WMo2 in P-3m1, +3.6% biaxial strain in the (0001) plane, other dimensions held by EAM (force field) -> strain energy 79.47 meV atom⁻¹, mean in-plane normal stress in the tension-positive convention 20.77 GPa
orthorhombic AlGa3N2As2 in Cmm2, no. 35, +2% biaxial strain in the (001) plane by MACE-MPA-0 (machine-learned potential) (remark: doubtful: it relaxed to a cell whose proportions differ from the given one's by over 8%) -> strain energy 3.317 meV atom⁻¹, mean in-plane normal stress in the tension-positive convention 1.582 GPa
orthorhombic ZnMgO2 in Pmmn, no. 59, +3.6% uniaxial strain along [001] by PET-OMAD-S (machine-learned potential) -> strain energy 8.897 meV atom⁻¹, σ_uniaxial (tensile > 0) 7.948 GPa
orthorhombic BaTiO3 (barium titanium oxide) in Amm2, no. 38, -3% biaxial strain in the (001) plane by PET-OMAD-S (machine-learned potential) -> strain energy 26.03 meV atom⁻¹, mean in-plane normal stress in the tension-positive convention -11.47 GPa
monoclinic Sn9Si7 in Cm, no. 8, +3.6% biaxial strain in the (001) plane, other dimensions held by GGA-PBEsol -> strain energy 26.52 meV atom⁻¹, mean in-plane normal stress in the tension-positive convention 3.953 GPa
rhombohedral C (carbon) in R-3m, no. 166, +2.4% biaxial strain in the (0001) plane, other dimensions held by GFN1-xTB (tight binding) -> strain energy 43.04 meV atom⁻¹, mean in-plane normal stress in the tension-positive convention 31.12 GPa
rhombohedral AlGa2InO6 in R3, no. 146, -2% uniaxial strain along [0001] by GGA-PBE -> strain energy 3.748 meV atom⁻¹, σ_uniaxial (tensile > 0) -5.154 GPa
SnGeS4, 2D form, -1% uniaxial strain in its plane, at right angles to a shortest lattice vector by PET-MAD-S 1.6+D3(BJ) (machine-learned potential) -> strain energy 0.844 meV atom⁻¹, uniaxial membrane stress (negative in compression) -0.752 N/m
hexagonal W3NbS8 in P-6m2, no. 187, +2.4% biaxial strain in the (0001) plane, other dimensions held by PBE+D3(BJ) -> strain energy 16.98 meV atom⁻¹, mean in-plane normal stress in the tension-positive convention 6.316 GPa
Hf3TiN4 in Pm-3m, +3% biaxial strain in the (001) plane by r²SCAN (remark: doubtful) -> strain energy 35.12 meV atom⁻¹
W3MoSe6Te2, 2D form, +2% uniaxial strain in its plane, at right angles to a shortest lattice vector by GGA-PBEsol -> strain energy 4.042 meV atom⁻¹, uniaxial membrane stress (negative in compression) 2.149 N/m
trigonal ZnCdO2 in P3m1, no. 156, +4.5% biaxial strain in the (0001) plane by GGA-PBEsol -> strain energy 20.28 meV atom⁻¹, mean in-plane normal stress in the tension-positive convention 4.855 GPa
rhombohedral MgCa3LiB3N6 in R-3m, no. 166, +2.4% biaxial strain in the (0001) plane by r²SCAN -> strain energy 9.101 meV atom⁻¹, mean in-plane normal stress in the tension-positive convention 4.875 GPa
AgCu5I6 in Pm, +1.5% uniaxial strain along [010] by SevenNet-l3i5 (machine-learned potential) -> strain energy 0.655 meV atom⁻¹, σ_uniaxial (tensile > 0) 0.478 GPa
monoclinic SnSi4 in Cm, no. 8, +1% biaxial strain in the (010) plane, other dimensions held by MACE-MPA-0 (machine-learned potential) -> strain energy 2.574 meV atom⁻¹, mean in-plane normal stress in the tension-positive convention 1.759 GPa
HgZn5Te6 in Cm, -3% biaxial strain in the (100) plane, other dimensions held by PET-MAD-S 1.6+D3(BJ) (machine-learned potential) -> strain energy 20.09 meV atom⁻¹, mean in-plane normal stress in the tension-positive convention -3.921 GPa
orthorhombic MoW2Si6 in C222, no. 21, -1.5% uniaxial strain along [001] by MACE-MPA-0 (machine-learned potential) -> strain energy 3.921 meV atom⁻¹, σ_uniaxial (tensile > 0) -6.327 GPa
monoclinic AlGa3N4 in Cm, no. 8, +3% biaxial strain in the (001) plane by GGA-PBE -> strain energy 19.07 meV atom⁻¹, mean in-plane normal stress in the tension-positive convention 8.675 GPa
ferroelectric LN, -1.5% uniaxial strain along [11-20] by PET-OMAD-S (machine-learned potential) -> strain energy 1.332 meV atom⁻¹, σ_uniaxial (tensile > 0) -2.598 GPa
orthorhombic Ge7Si in Amm2, no. 38, +6.75% shear strain between [001] and [100] by GFN1-xTB (tight binding) -> strain energy 13.70 meV atom⁻¹, σ_shear 2.652 GPa
trigonal ZrHf4Se10 in P-3m1, no. 164, -0.8% biaxial strain in the (0001) plane by r2SCAN+D3(BJ) -> strain energy 1.606 meV atom⁻¹, mean in-plane normal stress in the tension-positive convention -1.216 GPa
cubic strontium titanium oxide, +3% uniaxial strain along [001], other dimensions held by PET-OMat-S (machine-learned potential) -> strain energy 9.621 meV atom⁻¹, σ_uniaxial (tensile > 0) 7.949 GPa
GaS (gallium(II) sulfide), 2D form, +1.2% biaxial strain in its plane by LDA -> strain energy 2.729 meV atom⁻¹, mean in-plane stress (σxx + σyy)/2 (negative in compression) 1.296 N/m
trigonal ZnMgSSe in P3m1, no. 156, +3% biaxial strain in the (0001) plane, other dimensions held by PET-OMat-S (machine-learned potential) -> strain energy 14.86 meV atom⁻¹, mean in-plane normal stress in the tension-positive convention 3.179 GPa